First-principles data

Formula  Space group  Case  Method  Remark  ΔE<sub>sub</sub> [eV]
gallium aluminum arsenide Ga<sub>2</sub>AlAs<sub>3</sub>  No. 119  Si incorporated on the Ga sublattice, substitution level 1/10  SevenNet-l3i5 (machine-learned potential)  -  0.81
zirconium chloronitride  -  Se incorporated on the Cl sublattice in a sheet, substitution level 1/8  DFT (PBEsol)  -  2.98
SiC<sub>7</sub>  No. 111  B incorporated on the C sublattice (site 1 of 3), (001)-oriented, in-plane biaxial strain of +0.8%, 1 of 28 sites doped  PET-OMat-S (machine-learned potential)  -  0.33
I2InP2V  P-6m2, No. 187  Cl-for-I substitution, sublattice concentration 1/8  MACE-MPA-0 (machine-learned potential)  doubtful: it includes the strain energy of another functional's geometry  -0.85
cadmium mercury zinc telluride CdHgZnTe<sub>3</sub>  No. 156  Ga incorporated on the Hg sublattice, ε<sub>biaxial</sub> = -2.4%, strain plane (0001) in the ordered-cell basis, doping level 1/4  DFT (PBEsol)  -  0.23
MgGeN2  R-3m  S substituting for N, 1 in 14  SevenNet-l3i5 (machine-learned potential)  -  1.49
C11b tungsten silicide  -  Ga incorporated on the Si sublattice, substitution level 1/18  revPBE  -  0.62
MnFe3Pt2Ni2  Pmmm  Pd substituting for Pt, 1 in 8  DFT (PBEsol)  -  0.51